DFT results

transition-state theory on r2SCAN+rVV10 run on hydroxylated monoclinic HfO2(-111), with 2.3 terminal OH and 2.3 bridging OH per nm², reaction O-Co(C5H5)* + H2O → O-Co(OH)* + CpH (co-reactant's ligand exchange; following O-H* + CoCp2 → O-Co(C5H5)* + CpH; the grafted Co is bonded to two O of the surface), 1.31 nm² cell (remark: this method missed its lab check on barriers; a spin crossing wasn't calculated; the barrier may be largely the molecule's release from another site; the products lie above the transition state) finished: log10 of the reaction rate per free site in s⁻¹ from the gas at 1 Torr and 400 °C = 3.9, log₁₀ of the first-order rate constant for reaction from the adsorbed state, in s⁻¹, at 100 °C = -0.8, log₁₀ of the first-order rate constant for reaction from the adsorbed state, in s⁻¹, at 200 °C = 2.1, log₁₀ of the first-order rate constant for reaction from the adsorbed state, in s⁻¹, at 300 °C = 3.9, log₁₀ of the first-order rate constant for reaction from the adsorbed state, in s⁻¹, at 400 °C = 5.3
transition-state theory on HSE06-D3(BJ)//r2SCAN+rVV10 with a ωB97M-V cluster correction run on (100)-(2×1) Si₀.₅Ge₀.₅ with one Cl on each dimer atom, etch step H(g) → H (on the site's own Si), with the surface's Si-Ge parted (the first reaction of H• near the Si-Ge back bond of (*Ge)(*GeCl)(*Si)SiCl), in-plane supercell area: 1.22 nm2 (remark: r2SCAN+rVV10 missed its lab check on barriers; another bond may react more easily; one random arrangement of the alloy; semilocal DFT tends to lower or remove radicals' barriers; the saddle may be that of another motion) finished: log10 of the reaction rate per free site (s⁻¹) from the gas at 1 Torr and 25 °C = 4.1, log10 of the reaction rate per free site (s⁻¹) from the gas at 1 Torr and 250 °C = 4.7, log10 of the reaction rate per free site (s⁻¹) from the gas at 1 Torr and 600 °C = 5.0
transition-state theory on rev-vdW-DF2//r2SCAN+rVV10 run on clean Si(001)-(2×1) surface with rebonded SB step edges, reaction NH3(g) → NH2* + H* (dissociative adsorption) at the two atoms of the upper terrace's last dimer (bare Si and bare Si), 4.73 nm² simulation cell (remark: r2SCAN+rVV10 missed its lab check on barriers; the steps were kept buckled, though a level form with spins is lower in some methods) finished: log10 of the reaction rate per free site in s⁻¹ from the gas at 1 Torr and 600 °C = 4.7, log10 of the reaction rate per free site in s⁻¹ from the gas at 1 Torr and 800 °C = 4.3, log10 of the reaction rate per free site in s⁻¹ from the gas at 1 Torr and 1000 °C = 4.1, log₁₀ of the first-order rate constant for reaction from the adsorbed state, in s⁻¹, at 400 °C = 6.2, log₁₀ of the first-order rate constant for reaction from the adsorbed state, in s⁻¹, at 600 °C = 7.7, log₁₀ of the first-order rate constant for reaction from the adsorbed state, in s⁻¹, at 800 °C = 8.6
transition-state theory on rev-vdW-DF2//r2SCAN+rVV10 run on OH-covered a-SiO₂ with 4.1 OH sites per nm², reaction O-H* + SiI4 → O-SiI3* + HI (first ligand exchange), computational cell spanning 1.45 nm^2 (remark: r2SCAN+rVV10 missed its lab check on barriers; one patch of a glass that a learned potential made) finished: log10 of the reaction rate per free site (s⁻¹) from the gas phase at 1 Torr and 100 °C = -6.5, log10 of the reaction rate per free site (s⁻¹) from the gas phase at 1 Torr and 200 °C = -5.3, log10 of the reaction rate per free site (s⁻¹) from the gas phase at 1 Torr and 300 °C = -4.5, log10 of the reaction rate per free site (s⁻¹) from the gas phase at 1 Torr and 400 °C = -3.9, log10 of the first-order rate constant in s⁻¹ for barrier crossing from the adsorbed state at 100 °C = -3.6, log10 of the first-order rate constant in s⁻¹ for barrier crossing from the adsorbed state at 200 °C = -0.3
transition-state theory on rev-vdW-DF2//r2SCAN+rVV10 run on hydroxylated β-Ga2O3(010), with 5.8 terminal OH and 5.8 bridging OH per nm², reaction O-InCl2* + H2O → O-InCl(OH)* + HCl (co-reactant's ligand exchange; following O-H* + InCl3 → O-InCl2* + HCl; the grafted In is bonded to one O and two OH of the surface), 1.37 nm² cell (remark: r2SCAN+rVV10 missed its lab check on barriers; the barrier may be largely the molecule's release from another site; the products lie above the transition state) finished: log10 of the reaction rate per free site in s⁻¹ from the gas at 1 Torr and 100 °C = -1.5, log10 of the reaction rate per free site in s⁻¹ from the gas at 1 Torr and 200 °C = -0.9, log10 of the reaction rate per free site in s⁻¹ from the gas at 1 Torr and 300 °C = -0.5, log10 of the reaction rate per free site in s⁻¹ from the gas at 1 Torr and 400 °C = -0.1, log₁₀ of the first-order rate constant for reaction from the adsorbed state, in s⁻¹, at 100 °C = 0.7, log₁₀ of the first-order rate constant for reaction from the adsorbed state, in s⁻¹, at 200 °C = 3.3
transition-state theory on rev-vdW-DF2//r2SCAN+rVV10 run on clean Ge(111)-(2×2) with adatoms, reaction SiHCl3(g) → SiCl3* + H* (dissociative adsorption; SiCl3 goes to the Ge rest atom and H to the Ge adatom) at an adatom and the nearest rest atom (bare Ge and bare Ge), 1.66 nm² simulation cell (remark: r2SCAN+rVV10 missed its lab check on barriers) finished: log10 of the reaction rate per free site in s⁻¹ from the gas at 1 Torr and 300 °C = -1.4, log10 of the reaction rate per free site in s⁻¹ from the gas at 1 Torr and 400 °C = -1.0, log10 of the reaction rate per free site in s⁻¹ from the gas at 1 Torr and 500 °C = -0.7, log₁₀ of the first-order rate constant for reaction from the adsorbed state, in s⁻¹, at 300 °C = 6.6, log₁₀ of the first-order rate constant for reaction from the adsorbed state, in s⁻¹, at 400 °C = 7.3, log₁₀ of the first-order rate constant for reaction from the adsorbed state, in s⁻¹, at 500 °C = 7.9
transition-state theory on r2SCAN+rVV10 run on amorphous Si₃N₄ with surface concentrations [F] = 4.3 nm⁻² and [NH] = 4.3 nm⁻², etch step H(g) → H (on the site's neighbour N), with none of the surface's bonds parted (the first reaction of H• near the Si-N back bond (to *NH) of (*N)2(*NH)SiF), near the site: one N that starts bonded to H at 1.01, Si at 1.69 and Si at 1.71 Å, 1.16 nm² cell (remark: this method missed its lab check on barriers; another bond may react more easily; its edge-sharing tetrahedra may be unusually reactive; one patch of a glass that a learned potential made; one site of one small amorphous model; semilocal DFT tends to lower or remove radicals' barriers; the surface is metastable, as it has a lower form) finished: log10 of the reaction rate per free site in s⁻¹ from the gas phase at 1 Torr and 25 °C = -6.9, log10 of the reaction rate per free site in s⁻¹ from the gas phase at 1 Torr and 250 °C = -1.9, log10 of the reaction rate per free site in s⁻¹ from the gas phase at 1 Torr and 600 °C = 0.8